Crystal	Symmetry	Case	Functional	Result
rhombohedral ScInN₂	R3m	(0001) biaxial strain, ε = -0.5%	LDA	calculated smallest direct gap 1.596 eV
rocksalt indium arsenide	-	-	r²SCAN-L	density of states within about 0.4 eV of the Fermi level 0.532 states/eV per atom
triclinic Hf₂NbV₅S₁₂	P1	-	MACE-MPA-0 (machine-learned potential)	lowest optical phonon at the zone centre (negative if imaginary) 48.75 cm⁻¹
trigonal RaPbSO₆	P312	-	r²SCAN+rVV10	mean electron effective mass 0.42 m_e